Computed values

Compound; Symmetry; System; Theory; Remark; Result
Mg3RhAl3Si2; P-62m; (10-10) surface, 11.6 Å film; r2SCAN+SOC; -; D(E) averaged from about 0.2 eV below to about 0.2 eV above EF 0.316 states/eV per atom
AgTl2I3; R-3; Te_I (1-fold site), substituted fraction x = 1/18; mBEEF; -; "computed widest band gap in the vicinity of the Fermi level 2.119 eV; computed HOMO-LUMO energy gap ΔEHL 0.000 eV"
hcp Fe; P63/mmc; As substituting for Fe, 1 in 36; DFT (PBEsol); doubtful: it relaxed to a cell whose proportions differ from the given one's by over 8%; "D(E) averaged from about 0.4 eV below to about 0.4 eV above EF 1.213 states/eV per atom; spin polarization ratio near the Fermi energy 0.84 %; total spin moment ms of the cell 4.212 μ_B; largest atomic spin magnetic moment 1.019 μ_B"
Y2Nb2C3 (110); C2/m; 9.7 Å slab; HSE06 hybrid DFT; -; D(E) averaged from about 0.2 eV below to about 0.2 eV above EF 0.332 states/eV per atom
MoSSe; Pmmn; ultrathin sheet, 1L; rVV10; -; electron affinity χ 4.26 eV
Ni4Cu3Al; Pmm2; Sn_Al, substituted fraction x = 1/4; PBEsol+DMFT; -; "largest lasting magnetic moment of any d shell in the paramagnetic regime 0.179 μ_B; highest instantaneous on-site magnetic moment of the d electrons 1.001 μ_B"
Hf3Co2Au3; P-62m; (10-10) surface, 6.0 Å film; HSE06 hybrid DFT; -; D(E) averaged from about 0.2 eV below to about 0.2 eV above EF 0.483 states/eV per atom
Ru6GeSi5; Pmmm; Co substituting for Ru (14-fold site), 1 in 12; DFT (PBEsol); -; substitution energy 0.78 eV